DFT results

* rhombohedral Ni3C(10-10) surface, film thickness 3.9 Å: LDA computed energy gap 0.00 eV
* Sn3SSe5, P on the Se site (PSe) (site 4 of 5) in a sheet, 1 out of 15: r²SCAN unit-cell parameter a 3.785 angstrom, unit cell dimension b 19.69 angstrom, vertical height h between the lowest and highest atoms 3.292 angstrom, average distance from the dopant site to its 3 nearest neighbors 2.622 angstrom, relative variation of the area per atom -1.074 %
* ZrTiN2 in R-3m, (10-10) surface, 4.5 Å film: GGA-PBEsol ⟨dNN⟩ 1.993 angstrom, slab thickness between the outermost nuclei 3.396 angstrom, minimum distance between any two atoms 1.893 angstrom
* InAl3N4(11-20) surface in P3m1, film thickness 4.8 Å: r²SCAN ionisation energy 5.33 eV
* Bi2SbAsSe3Te3 in Pm: PBE+D3(BJ) density 7.154 g/cm³, ⟨dNN⟩ 2.899 angstrom, unit-cell parameter a 7.196 angstrom, unit cell dimension b 4.151 angstrom, lattice parameter c 19.33 angstrom, angle between the a and c axes of the conventional cell 97.17 °
* ZnSb2O6 in P42/mnm, (001) surface, 14.0 Å film: SevenNet-0 (machine-learned potential) specific surface energy 1.74 J m-2
* Pt2GeSi(100) surface in Pmn21, film thickness 5.4 Å: RPBE (remark: doubtful) density of states N(E) averaged over approximately EF ± 0.2 eV 0.449 states/eV per atom
* defect chalcopyrite ZnIn2Te4, neutral vacancy on the In sublattice (VIn) (site 2 of 2), 35 atoms per supercell: GGA-PBEsol computed energy of the lowest unoccupied state relative to the highest occupied state 0.135 eV
* NiSi, (100)-oriented slab, ~8 Å thick, outermost Si replaced by Ge: LDA WF 4.68 eV
* WTiSi2(010) surface in P-6m2, film thickness 7.4 Å: GGA-PBE WF 3.90 eV
* Sb3AsSe3 in R3m, neutral Se-on-Sb antisite, 28-atom cell, from the pure elements: PBEsol+D3(BJ) (remark: doubtful: it includes the strain energy of another functional's geometry) ΔEf 0.48 eV
* InGaSe2 in P-3m1, sheet, 1 layer: LDA (remark: doubtful) ionisation energy 6.06 eV
* AgP2VSe6 in C2: r2SCAN+D3(BJ) average layer-to-layer distance 6.642 angstrom
* TiMoSSe3 in P3m1, neutral S vacancy, 24-atom cell, from the pure elements: LDA (remark: doubtful: it includes the strain energy of another functional's geometry) ΔEf 3.97 eV
* In4GaP3As2 in Cm, neutral native P interstitial (P_i), 30 atoms per supercell: GGA-PBE greatest distance moved by any host atom 0.786 angstrom
* Th2GaH4 in I4/mcm, Sn on the Ga site (SnGa), 1 out of 6: r²SCAN unit-cell parameter a 7.585 angstrom, lattice parameter c 6.541 angstrom, average distance from the dopant site to its 18 nearest neighbors 3.211 angstrom, atomic volume change ΔΩ/Ω0 1.064 %